Task: estimate the r²SCAN result for orthorhombic URe2.
Answer: elastic constant (C44) 9.7 GPa, elastic constant (C55) 31.0 GPa and elastic constant (C66) 46.0 GPa

Q: What does r²SCAN give for InAl2CrSe6 (indium aluminum chromium selenide) (C2/c)?
A: The net moment is 0.00 μB/atom.